Calculated properties

crystal & system & functional & remark & minimum single-hop migration barrier of H among metal sites, q = -1 [eV] \\
\hline
amorphous indium tin oxide (In:Sn = 5:1 in atomic ratio) with interstitial hydrogen & 4-site average, local environment 1 In + 1 Sn & hybrid DFT (HSE06) & a learned potential made the glass; not checked against measurements; in r2SCAN it would probably ionise first at most sites; a larger cell would probably lower r2SCAN's barrier at some sites & 0.80 \\